formula & case & method & remark & infrared intensity (per cell, field normal to the surface) [km/mol] \\
\hline
hydroxylated α-cristobalite SiO$_2$(101) (single silanols, 4.9 OH/nm²) & band of the O-H stretch of weakly hydrogen-bonded OH bonded to Si (the higher in wavenumber of 2 such; one mode per cell) at the reacting site before the step O-HfBr3* + H → O-HfBr2* + HBr (earlier: HfBr4 binds at O-H and loses Br as HBr), simulation cell of 1.6 nm² & r2SCAN+rVV10 & not checked against measurements & 93 \\